Computed values

A germanium-on-gallium substitution in GaZnIr₂ [#225] (1/8 substitution) was studied in DFT-HSE06, where its ΔE_sub equals 0.21 eV.

Sb substituting for Al in beta1-Cu3Al [Fm-3m] (1 in 8) was studied in DFT-PBEsol, where its ΔE_sub equals 1.47 eV.

Within DFT-r2SCAN, As substituting for Se (site 1 of 3) in ZrSn4S7Se3 [P3m1] (1 in 9) (remark: doubtful: it includes the strain energy of another functional's geometry) is found to have a ΔE_sub of 1.82 eV.

A boron-on-carbon substitution in ZnV₄GeC₂ [#187] (1/8 substitution) was studied in DFT-PBEsol, where its ΔE_sub equals 0.76 eV.